Simulation summary

1. orthorhombic ordered Sn0.5Ge0.5O2 (Cmmm), ε_[010] = +1.5%, uniaxial: PBE (remark: doubtful) εs 15